DFT results

Formula, Symmetry, System, Theory, Remark, Lattice thermal conductivity in its best direction at 300 K by the Boltzmann equation in r2SCAN [W/(m K)], Mean lattice thermal conductivity with one isotope of each element at 300 K by the Boltzmann equation in r2SCAN [W/(m K)], Lattice thermal conductivity along a at 300 K by the Boltzmann equation in r2SCAN [W/(m K)], Lattice thermal conductivity along b at 300 K by the Boltzmann equation in r2SCAN [W/(m K)], Lattice thermal conductivity along c at 300 K by the Boltzmann equation in r2SCAN [W/(m K)]
Hf₃Ni₄As₄, Pm, temperature: 300, DFT (r2SCAN), "without scattering by electrons; metallic, and in good metals electrons carry most of the heat; the lattice part leaves out scattering by electrons, so may be too high", 5.46, 4.57, 3.64, 5.46, 4.53
Y4GeS3, R-3m, temperature: 300, DFT (r2SCAN), "without scattering by electrons; metallic, and in good metals electrons carry most of the heat; the lattice part leaves out scattering by electrons, so may be too high", 11.23, 10.10, 11.23, 11.23, 7.43